| formula | system | theory | remark | result |
|---|---|---|---|---|
| amorphous InGaZnO4 (cooled at 3 K/ps) | Ga atom (bonded to 4 O; 2.94 Å from the defect) at an O vacancy (charge +2; the missing O was bonded to 2 In and 1 Zn; nearest metals In at 2.2 Å, Zn at 2.5 Å, Ga at 2.9 Å, In at 3.4 Å and Zn at 3.5 Å) | r²SCAN | not checked against measurements; a learned potential made the glass; without the cell's charged background, about 0.2 eV higher per unit of positive charge; with the core hole its sign may differ | initial-state gallium 1s core-electron binding energy minus its mean value in the film without defects 0.39 eV; initial-state gallium 1s core-electron binding energy minus that of the same atom without the defect 0.17 eV |
| a-Ga2O3 | O atom (bonded to 3 Ga; 3.92 Å from the defect) at an O vacancy (charge 0; the missing O was bonded to 4 Ga; nearest metals Ga at 1.4 Å, Ga at 2.0 Å, Ga at 2.1 Å, Ga at 2.2 Å and Ga at 3.4 Å) | HSE06 on r2SCAN geometries | such values missed their lab check; a learned potential made the glass | ¹⁷O quadrupolar coupling constant C_Q 6.97 MHz |
| gas-phase dissociative electron attachment e⁻ + triazole → C2H2N3 (SMILES C1=NC=N[N]1) + H⁻ | parent molecule: 1,2,4-triazole | ωB97M-V//ωB97X-D3(BJ) | not checked against measurements | thermochemical threshold at 0 K 3.87 eV |
| (Mg, Ti)-codoped w-AlN with Mg on 16.7% and Ti on 16.7% of cation sites | (0001) film, +1% biaxial strain, one Al32Mg8Ti8N48 SQS, single-domain | r²SCAN | not checked against measurements | C11 318 GPa; C12 127 GPa; C13 117 GPa; C33 230 GPa; C44 108 GPa |